First-principles data

| Crystal | Symmetry | Functional | Resistivity–mean free path product along the worst axis [×10⁻¹⁶ Ω m²] |
|---|---|---|---|
| NiPtS4 | #12 | r²SCAN+rVV10 | 91.8 |
| BaCu3In2 | #63 | r2SCAN | 28.7 |